First-principles data

crystal, case, functional, ground-state Bader charge of Mo [e], "Bader charge on Mo in the core-hole state, including the charge of the hole [e]", highest minus lowest initial-state Mo 3d5/2 core-level shift (CLS) among like atoms [eV]
Mo(110) (clean surface), "surface Mo atom (bonded to 10 Mo, and to C of the adsorbate; level with the adsorbate-free surface's top heavy atom; one of 2 alike) beside intact adsorbed benzotriazole, areal coverage of 0.89 per square nanometer", r2SCAN on r2SCAN+rVV10 geometries, 0.10, -0.34, 0.22